First-principles data

Au14ZnGa in Cmmm | r2SCAN | Bader volume averaged over Au sites 17.9 Å^3 | Bader volume averaged over Zn sites 11.5 Å^3 | Bader volume averaged over Ga sites 12.6 Å^3
Tl3AgS2 in C2/m | r2SCAN+rVV10 | Bader volume averaged over Tl sites 31.1 Å^3 | Bader volume averaged over Ag sites 20.6 Å^3 | Bader volume averaged over S sites 24.8 Å^3
HfRhPt in P6_3/mmc | r2SCAN | Bader volume averaged over Hf sites 12.0 Å^3 | Bader volume averaged over Rh sites 17.4 Å^3 | Bader volume averaged over Pt sites 19.4 Å^3
Cr2GeTe6 in P-31m | r2SCAN+rVV10 | Bader volume averaged over Cr sites 12.2 Å^3 | Bader volume averaged over Ge sites 19.1 Å^3 | Bader volume averaged over Te sites 32.2 Å^3
Eu4P2I3 in P-3m1 | r2SCAN+rVV10 | Bader volume averaged over Eu sites 20.9 Å^3 | Bader volume averaged over P sites 35.8 Å^3 | Bader volume averaged over I sites 47.5 Å^3
LaPd2Ag3 in P6/mmm | r2SCAN | Bader volume averaged over La sites 22.8 Å^3 | Bader volume averaged over Pd sites 19.3 Å^3 | Bader volume averaged over Ag sites 19.2 Å^3
CuMg14NiO16 in Pmmm | r2SCAN+U | Bader volume averaged over Cu sites 8.7 Å^3 | Bader volume averaged over Mg sites 4.5 Å^3 | Bader volume averaged over Ni sites 8.5 Å^3 | Bader volume averaged over O sites 13.6 Å^3
SrCrF4 in C2/c | r2SCAN+U | Bader volume averaged over Sr sites 16.2 Å^3 | Bader volume averaged over Cr sites 11.9 Å^3 | Bader volume averaged over F sites 15.0 Å^3
Pt2Ag2Au3 in C2/m | r2SCAN | Bader volume averaged over Pt sites 17.6 Å^3 | Bader volume averaged over Ag sites 14.6 Å^3 | Bader volume averaged over Au sites 17.5 Å^3
C12H8Br2N4Ni in P-1 | r2SCAN+rVV10 | Bader volume averaged over Ni sites 10.3 Å^3 | Bader volume averaged over C sites 10.6 Å^3 | Bader volume averaged over N sites 17.8 Å^3 | Bader volume averaged over H sites 5.9 Å^3 | Bader volume averaged over Br sites 32.9 Å^3
CaHgSn in P6_3/mmc | r2SCAN | Bader volume averaged over Ca sites 15.7 Å^3 | Bader volume averaged over Hg sites 31.8 Å^3 | Bader volume averaged over Sn sites 35.1 Å^3
HfNb2 in I4/mmm | r2SCAN | Bader volume averaged over Hf sites 18.0 Å^3 | Bader volume averaged over Nb sites 20.1 Å^3